Simulation summary

the (010) brookite TiO2 surface (film thickness 9.2 Å) was studied in DFT-r2SCAN, where its calculated smallest direct gap equals 2.990 eV. Experimentally, bulk TiO2 (brookite, Pbca) has a band gap of 3.26 eV.